First-principles data

Pd4Fe3Pt5Co4Ni4 (space group I4mm) by DFT-PBEsol => electronic density of states near the Fermi level (within about 0.4 eV) 1.231 states/eV per atom, spin polarisation near the Fermi level -31.77 %, max. atomic spin moment m_s 2.889 μB, mixing energy relative to PdFe2CoNi and PdPt2CoNi in the P4mm structure -15.59 meV per atom
Cd2Zn4S3Te3 (space group P3m1), neutral S vacancy (next to 1 Cd and 3 Zn), 48-atom cell, from the pure elements by PET-MAD-S 1.6 (machine-learned potential) => energy of formation 3.20 eV
Pd2AuGa2 (space group P4/mbm), Zn_Au, sublattice concentration 1/6 by DFT-r2SCAN => substitution energy E_sub 0.07 eV
Hg2ZnO3 (space group Cmc21), (100) surface, 15.8 Å film by DFT-HSE06 => VBM depth below vacuum 5.80 eV